When Sr2LuFeO6 (space group Fm-3m) ((001) plane strained biaxially by +2%, remaining dimensions unchanged) is calculated with TM (remark: not the ground state), the magnetization M is 0.3 μB/atom.
When hexagonal Co3N (spin-polarized, FM) is calculated with DFT (LDA), the magnetization M is 0.7 μB/atom.
We ran DFT-PBEsol on Co4PtPd3 (space group R3m) and found that its magnetization M is 1.0 μB/atom.
When Ti3Co5 (space group Cmmm) (uniaxial [001] strain of +1%, laterally clamped) is calculated with DFT-PBEsol, the magnetization M is 0.1 μB/atom.
When Cr4Al2SiC (space group P-6m2) is calculated with DFT (LDA), the magnetization M is 0.0 μB/atom.
When HoAs2O4I (space group P4/mmm) is calculated with DFT-HSE06, the magnetization M is 0.5 μB/atom.
As measured, FeB (Pnma) has a saturation moment per atom of 0.56 μB (extrapolated to 0 K). We ran MS1 on FeB (space group Pnma) (parallel magnetic moments) and found that its magnetization M is 0.6 μB/atom.
We ran DFT (LDA) on CrPTe3 (space group C2/m) ((001)-plane biaxial strain: -2%) and found that its magnetization M is 0.6 μB/atom.